Computed values

HSE06 run on ZnBe2Te3 in #9 finished: net moment = 0.00 μB/atom
r²SCAN run on Sc5Te4 in #87 finished: volume = 27.2 Å³/atom
r²SCAN run on TiCu3 in #59, (102) face finished: work function = 4.33 eV
r²SCAN run on TiV7 in R-3m finished: bulk modulus = 123 GPa
r²SCAN run on Nb2Se2S in #11 finished: shear modulus = 42 GPa, Young's modulus = 105 GPa
r²SCAN+rVV10 run on Cs3OI in P63/mmc finished: net moment = 0.00 μB/atom
r²SCAN run on ZrVMo in #74, (013) face finished: surface energy = 2.40 J/m2
DD-r²SCANH with spin-orbit coupling run on Rb2Sn2O3 in #166 finished: calculated band gap = 2.25 eV